Computed values

When the gas-phase reaction PtMe2(cod) → PtMe(cod) + Me (cod: 1,5-cyclooctadiene) is calculated with a collision-limit estimate on ωB97M(2)//PBE0-D3(BJ) (remark: not checked against measurements), the log10 of an upper bound on the high-pressure rate constant in s⁻¹ at 200 °C is -14.8, the log10 of an upper bound on the high-pressure rate constant in s⁻¹ at 300 °C is -8.9 and the log10 of an upper bound on the high-pressure rate constant in s⁻¹ at 400 °C is -4.7.
We ran a collision-limit estimate on ωB97M(2)//PBE0-D3(BJ) on the gas-phase reaction CuCp(SMe2) → CuCp + Me2S (remark: not checked against measurements) and found that its log10 of an upper bound on the high-pressure rate constant in s⁻¹ at 200 °C is -2.7, its log10 of an upper bound on the high-pressure rate constant in s⁻¹ at 300 °C is 0.8 and its log10 of an upper bound on the high-pressure rate constant in s⁻¹ at 400 °C is 3.3.
We ran a collision-limit estimate on ωB97M-V//PBE0-D3(BJ) on the gas-phase reaction SnH2(NHMe2) → SnH2 + HNMe2 (remark: not checked against measurements) and found that its log10 of an upper bound on the high-pressure rate constant in s⁻¹ at 200 °C is 6.2, its log10 of an upper bound on the high-pressure rate constant in s⁻¹ at 300 °C is 8.2 and its log10 of an upper bound on the high-pressure rate constant in s⁻¹ at 400 °C is 9.5.
When the gas-phase reaction [Ag(NH2)]2 → 2 Ag(NH2) is calculated with a collision-limit estimate on ωB97M(2)//PBE0-D3(BJ) (remark: not checked against measurements), the log10 of an upper bound on the high-pressure rate constant in s⁻¹ at 200 °C is -3.7, the log10 of an upper bound on the high-pressure rate constant in s⁻¹ at 300 °C is 0.1 and the log10 of an upper bound on the high-pressure rate constant in s⁻¹ at 400 °C is 2.7.
We ran a collision-limit estimate on PBE0-D3(BJ) on the gas-phase reaction Co(MeCp)(chd) → Co(chd) + MeCp (chd: 1,3-cyclohexadiene) (remark: not checked against measurements; a ground state's spin is unsure) and found that its log10 of an upper bound on the high-pressure rate constant in s⁻¹ at 200 °C is -21.0, its log10 of an upper bound on the high-pressure rate constant in s⁻¹ at 300 °C is -13.6 and its log10 of an upper bound on the high-pressure rate constant in s⁻¹ at 400 °C is -8.4.
When the gas-phase reaction Mo(SiH3)F5 → MoF5 + SiH3 is calculated with a collision-limit estimate on PBE0-D3(BJ) (remark: not checked against measurements), the log10 of an upper bound on the high-pressure rate constant in s⁻¹ at 200 °C is 8.8, the log10 of an upper bound on the high-pressure rate constant in s⁻¹ at 300 °C is 10.5 and the log10 of an upper bound on the high-pressure rate constant in s⁻¹ at 400 °C is 11.7.
When the gas-phase reaction [InH2Br]2 → 2 InH2Br is calculated with a collision-limit estimate on r2SCAN-D4//PBE0-D3(BJ) (remark: not checked against measurements), the log10 of an upper bound on the high-pressure rate constant in s⁻¹ at 200 °C is 3.9, the log10 of an upper bound on the high-pressure rate constant in s⁻¹ at 300 °C is 6.3 and the log10 of an upper bound on the high-pressure rate constant in s⁻¹ at 400 °C is 8.0.
We ran a collision-limit estimate on ωB97M(2)//PBE0-D3(BJ) on the gas-phase reaction AlH2(SiH3) → AlH(SiH3) + H (remark: not checked against measurements) and found that its log10 of an upper bound on the high-pressure rate constant in s⁻¹ at 200 °C is -22.1, its log10 of an upper bound on the high-pressure rate constant in s⁻¹ at 300 °C is -15.4 and its log10 of an upper bound on the high-pressure rate constant in s⁻¹ at 400 °C is -10.7.
When the gas-phase reaction VCl3(NCO) → VCl3 + NCO is calculated with a collision-limit estimate on r2SCAN-D4//PBE0-D3(BJ) (remark: not checked against measurements), the log10 of an upper bound on the high-pressure rate constant in s⁻¹ at 200 °C is -19.4, the log10 of an upper bound on the high-pressure rate constant in s⁻¹ at 300 °C is -12.8 and the log10 of an upper bound on the high-pressure rate constant in s⁻¹ at 400 °C is -8.2.
We ran a collision-limit estimate on ωB97M(2)//PBE0-D3(BJ) on the gas-phase reaction Zr(nPr)4 → Zr(nPr)3 + nPr (remark: not checked against measurements) and found that its log10 of an upper bound on the high-pressure rate constant in s⁻¹ at 200 °C is -12.6, its log10 of an upper bound on the high-pressure rate constant in s⁻¹ at 300 °C is -6.8 and its log10 of an upper bound on the high-pressure rate constant in s⁻¹ at 400 °C is -2.8.
When the gas-phase reaction HfCpH3 → HfCpH2 + H is calculated with a collision-limit estimate on ωB97M(2)//PBE0-D3(BJ) (remark: not checked against measurements), the log10 of an upper bound on the high-pressure rate constant in s⁻¹ at 200 °C is -18.7, the log10 of an upper bound on the high-pressure rate constant in s⁻¹ at 300 °C is -12.3 and the log10 of an upper bound on the high-pressure rate constant in s⁻¹ at 400 °C is -7.8.
We ran a collision-limit estimate on PBE0-D3(BJ) on the gas-phase reaction Pt(EtCp)2 → Pt(EtCp) + EtCp (remark: not checked against measurements) and found that its log10 of an upper bound on the high-pressure rate constant in s⁻¹ at 200 °C is -13.9, its log10 of an upper bound on the high-pressure rate constant in s⁻¹ at 300 °C is -7.7 and its log10 of an upper bound on the high-pressure rate constant in s⁻¹ at 400 °C is -3.3.